Simulation summary

Task: estimate the DFT (r2SCAN) result for a neutral indium monovacancy (site 1 of 3) in In₃Al₃P₄As₂ (P3m1) (36 atoms/cell) (remark: doubtful).
Answer: net spin magnetic moment per cell 0.486 μB and maximum local spin moment 0.145 μB

Task: estimate the DFT (PBEsol) result for iridium on the lead site in B1 lead sulphide (dopant: Ir, 6.25%) (remark: doubtful: the moment doesn't fit the electron count, so bands are partly filled on this k-mesh).
Answer: net spin magnetic moment per cell 0.556 μB and maximum local spin moment 0.118 μB